Computed values

* Ba<sub>2</sub>F<sub>6</sub>Ti (Pbca, orthorhombic): r²SCAN+U maximum on-site magnetic moment 1.33 μB, μ<sub>0M</sub> 0.00 T, magnetic energy difference ΔE = E<sub>other</sub> − E<sub>FM</sub> (lowest-energy other order) -3.9 meV per magnetic atom
* Cu<sub>5</sub>O<sub>4</sub> (P2/m, monoclinic): r²SCAN+U maximum on-site magnetic moment 0.62 μB, μ<sub>0M</sub> 0.00 T, magnetic energy difference ΔE = E<sub>other</sub> − E<sub>FM</sub> (lowest-energy other order) -39 meV per magnetic atom
* Ga<sub>2</sub>Mn<sub>3</sub>V<sub>3</sub> (Pn-3m, cubic): r2SCAN maximum on-site magnetic moment 3.27 μB, μ<sub>0M</sub> 0.78 T, absolute value of the spin polarization at E<sub>F</sub> 27 %
* MnCrOF2 (P2/m): r²SCAN+U maximum on-site magnetic moment 4.19 μB, μ<sub>0M</sub> 0.00 T, magnetic energy difference ΔE = E<sub>other</sub> − E<sub>FM</sub> (lowest-energy other order) -104 meV per magnetic atom
* AlCu<sub>2</sub>FeO<sub>5</sub> (Cmcm, orthorhombic): r²SCAN+U maximum on-site magnetic moment 3.63 μB, μ<sub>0M</sub> 0.00 T, absolute value of the spin polarization at E<sub>F</sub> 0.00 %, magnetic energy difference ΔE = E<sub>other</sub> − E<sub>FM</sub> (lowest-energy other order) -77 meV per magnetic atom
* As<sub>2</sub>Mn<sub>5</sub>Pt (I4/mcm, tetragonal): r²SCAN+rVV10 maximum on-site magnetic moment 3.95 μB, μ<sub>0M</sub> 0.00 T, absolute value of the spin polarization at E<sub>F</sub> 0.00 %, magnetic energy difference ΔE = E<sub>other</sub> − E<sub>FM</sub> (lowest-energy other order) -93 meV per magnetic atom
* Bi<sub>3</sub>Co (R32, rhombohedral): r²SCAN+rVV10 (remark: the magnetic order is undecided) maximum on-site magnetic moment 2.04 μB, μ<sub>0M</sub> 0.19 T, absolute value of the spin polarization at E<sub>F</sub> 16 %, magnetic energy difference ΔE = E<sub>other</sub> − E<sub>FM</sub> (lowest-energy other order) 0.0 meV per magnetic atom
* CMnV (Pmn2<sub>1</sub>, orthorhombic): r2SCAN maximum on-site magnetic moment 2.06 μB, μ<sub>0M</sub> 0.00 T, absolute value of the spin polarization at E<sub>F</sub> 0.00 %, magnetic energy difference ΔE = E<sub>other</sub> − E<sub>FM</sub> (lowest-energy other order) -15.7 meV per magnetic atom
* O<sub>4</sub>Se<sub>2</sub>SrV<sub>2</sub> (P2<sub>1</sub>, monoclinic): r2SCAN (remark: the magnetic order is undecided) maximum on-site magnetic moment 1.06 μB, μ<sub>0M</sub> 0.15 T, absolute value of the spin polarization at E<sub>F</sub> 95 %, magnetic energy difference ΔE = E<sub>other</sub> − E<sub>FM</sub> (lowest-energy other order) 0.0 meV per magnetic atom
* F<sub>6</sub>RbV<sub>2</sub> (Imma, orthorhombic): r2SCAN maximum on-site magnetic moment 1.94 μB, μ<sub>0M</sub> 0.41 T, absolute value of the spin polarization at E<sub>F</sub> 100 %, magnetic energy difference ΔE = E<sub>other</sub> − E<sub>FM</sub> (lowest-energy other order) 12 meV per magnetic atom
* Mn<sub>5</sub>Sc<sub>2</sub> (C2, monoclinic): r2SCAN maximum on-site magnetic moment 4.13 μB, μ<sub>0M</sub> 0.00 T, absolute value of the spin polarization at E<sub>F</sub> 0.00 %, magnetic energy difference ΔE = E<sub>other</sub> − E<sub>FM</sub> (lowest-energy other order) -252 meV per magnetic atom
* IrLa<sub>2</sub>MnN<sub>4</sub> (I4<sub>1</sub>/a, tetragonal): r2SCAN (remark: the magnetic order is undecided) maximum on-site magnetic moment 1.96 μB, μ<sub>0M</sub> 0.00 T, absolute value of the spin polarization at E<sub>F</sub> 0.00 %, magnetic energy difference ΔE = E<sub>other</sub> − E<sub>FM</sub> (lowest-energy other order) -6 meV per magnetic atom
* AlMnO<sub>6</sub>ScY (P31m, trigonal): r2SCAN (remark: the magnetic order is undecided) maximum on-site magnetic moment 3.15 μB, μ<sub>0M</sub> 0.14 T, magnetic energy difference ΔE = E<sub>other</sub> − E<sub>FM</sub> (lowest-energy other order) -91 meV per magnetic atom
* KMnMoO4F (C2/c): HSE06 maximum on-site magnetic moment 4.17 μB, μ<sub>0M</sub> 0.00 T, magnetic energy difference ΔE = E<sub>other</sub> − E<sub>FM</sub> (lowest-energy other order) -22 meV per magnetic atom
* AsBaGaGeMnNi<sub>3</sub>Zn (P4/nmm, tetragonal): r2SCAN maximum on-site magnetic moment 3.87 μB, μ<sub>0M</sub> 0.00 T, absolute value of the spin polarization at E<sub>F</sub> 0.00 %, magnetic energy difference ΔE = E<sub>other</sub> − E<sub>FM</sub> (lowest-energy other order) -431 meV per magnetic atom
* TiTaCr (C2): r2SCAN maximum on-site magnetic moment 2.63 μB, μ<sub>0M</sub> 0.01 T, absolute value of the spin polarization at E<sub>F</sub> 4 %